crystal & symmetry & system & theory & remark & result \\
\hline
reaction Ru(tmm)(CO)3* → Ru(tmm)(CO)2* + CO* on Ru(10-15) precovered with 8.9 NH per nm² & - & 1.69 nm² cell, tmm: trimethylenemethane & rev-vdW-DF2 & this method missed its lab check on clean surfaces' barriers; the clean surface's value is doubtful & difference in gas-referenced transition-state energy between the covered and clean surfaces (covered − clean) 2.79 eV \\
reaction Ir(EtCp)(cod)* + O* → Ir(EtCp)* + cyclo[CH(O)CH2CH2CHCHCH2CH2CH]* on Ir(211) & - & cod: 1,5-cyclooctadiene & r2SCAN+rVV10//rev-vdW-DF2 & the same calculation in rev-vdW-DF2 missed its lab check; an adsorbate's ring lies on the surface, and has nearly left its metal; the barrier may be far too high, as the path may not begin at the reactant's lowest pose; only an estimate, as no saddle converged & activation barrier from reactants adsorbed at infinite separation 2.92 eV \\
reaction Mo((CH3)3CN)2(N(CH3)2)2* → Mo(CH3C(CH2)(CH3)N)((CH3)3CN)(N(CH3)2)2* + H* on Mo(321) precovered with 3.0 N(CH3)2 per nm² & - & A = 1.67 nm² & harmonic transition-state theory on r2SCAN+rVV10//rev-vdW-DF2 & the same calculation in rev-vdW-DF2 missed its lab check on clean surfaces' barriers; any barrier to entering the layer is left out; may be too fast, as any rise to the separated fragments isn't counted & log10(s$_{r}$) at 300 °C, with s$_{r}$ the reactive sticking coefficient without blocking by the layer -5.6 \\
amorphous In-Ga-Zn oxide (In:Ga:Zn = 3:1:1) & - & In atom (bonded to 6 O; 2.60 Å from the defect) at an O vacancy holding two H (charge +2; as one H on metal and a hydroxyl; the missing O was bonded to 1 In and 2 Ga; nearest metals Ga at 1.9 Å, Ga at 2.2 Å, In at 2.8 Å, In at 3.4 Å and In at 3.5 Å) & HSE06 on r2SCAN geometries & such values missed their lab check, which had only other elements; a learned potential made the glass & ¹¹⁵In quadrupole coupling C_Q (eQV_zz/h) 342 MHz \\
reaction EtCpH* → (EtCp)* + H* on Al-terminated Ni2Al3(10-11) & - & EtCpH: 1-ethylcyclopentadiene & optB88-vdW//rev-vdW-DF2 & not checked against measurements & Δ$_{r}$E for separately adsorbed species -0.32 eV \\
amorphous phase of In-Ga-Zn-O with 2:3:1 cation stoichiometry & - & O atom (of a hydroxyl; neighbours In at 2.23 Å (which has 6 O), In at 2.26 Å (5 O), In at 2.40 Å (6 O); H at 0.984 Å; 0.98 Å from the defect) at interstitial H (charge +1; as a hydroxyl; nearest metals Ga at 2.5 Å, In at 2.6 Å, In at 2.6 Å, In at 2.8 Å and Zn at 3.2 Å) & r2SCAN & not checked against measurements; a learned potential made the glass; includes a lasting rearrangement of the glass; without the cell's charged background, about 0.2 eV higher per unit of positive charge; with the core hole its sign may differ & initial-state O 1s core-level binding energy shift relative to the O average in the defect-free film 0.86 eV; initial-state O 1s core-level binding energy shift relative to the same atom in the defect-free structure 1.25 eV \\
CH$_{3}$-functionalized a-SiO$_{2}$ with 4.1 Si-CH$_{3}$ sites per nm² & - & N atom (in a molecule with no bond to the surface; bonded to 2 C and Zr; one of 4 alike) of intact adsorbed Zr(NEtMe)4, adsorption density 0.69 nm⁻² & r2SCAN ΔSCF on r2SCAN+rVV10 geometries & not checked against measurements; one small patch, and a learned potential made the glass & initial-state part of the N 1s shift (relative to N bonded to 2 C and Zr in gaseous Zr(NEtMe)4) -0.16 eV \\
amorphous Si$_{3}$N$_{4}$ bearing NH$_{2}$ and NH, reconstructed and then loaded with 0.9 HF per square nanometre & - & recoil ejection of SiF from the surface, COM kick to SiF along the outward normal, 3 Si-N bonds to slab, group's Si at depth 2.60 Å from topmost atom, A$_{cell}$ = 1.16 nm², T = 0 K & r2SCAN molecular dynamics & not checked against measurements; a weaker kick sends it skimming sideways, and might free it in the end; a learned potential made the glass; the threshold for a recoil of one of its atoms alone could be quite different & threshold recoil energy (at which the Si leaves as fragment of 1 Si, 1 F, 2 N and 2 H) 16.7 eV \\
exchange reaction Sn(CH$_{3}$)$_{3}$Cl(g) + Al(CH$_{3}$)$_{3}$(g) → Sn(CH$_{3}$)$_{4}$(g) + Al(CH$_{3}$)$_{2}$Cl(g) & - & - & ωB97X-D3(BJ) & - & interatomic distance R(Sn-C) of the newly created bond in the first product 2.14 angstrom; MBO of the newly formed Sn–C bond in product 1 1.02; first product's Hirshfeld charge on tin 0.52 e; d(Al–Cl) of the new bond in the second product 2.11 angstrom; Mayer bond order of the second product's new aluminum–chlorine bond 1.14; q$_{Hirshfeld}$(Al) in product 2 0.58 e \\
inverse spinel Zn$_{2}$SnO$_{4}$ & P4$_{1}$22 & La-on-Sn substitution (La$_{\mathrm{Sn}}$) & r2SCAN with HSE06 band edges + a polaron self-interaction correction & such peaks were too low in GaN; this method missed its lab check on levels & PL peak position for radiative electron capture by the 0 charge state 1.53 eV \\
the gas-phase ligand exchange BBr(CH2CH3)2 + Zn(C2H5)2 → B(CH2CH3)3 + Zn(C2H5)Br & - & - & ωB97X-D3(BJ) & - & molar reaction entropy Δ$_{r}$S at T = 298 K and p = 1 bar -21.4 J/(mol K); zero-point vibrational energy contribution to the heat of reaction 3.0 kJ/mol \\
short-circuited NiSi$_{2}$(111)/Ga$_{0.67}$Sc$_{0.33}$N(0001)/NiSi$_{2}$(111) capacitor with a wurtzite film and Si-terminated electrodes & - & 8-cation-plane film, zigzag-chain ordered alloy, fluorite NiSi$_{2}$ electrodes strained in-plane to match the film, sharp interfaces, single domain & HSE06 band edges on the r2SCAN+rVV10 line-up & this method missed its lab check & Φ$_{n}$ (P pointing away from the interface) 2.14 eV; electron SBH at the interface on the head side of the polarization vector 2.10 eV; Φ$_{p}$ (P pointing away from the interface) 2.18 eV; hole barrier height for polarization directed toward the interface 2.22 eV \\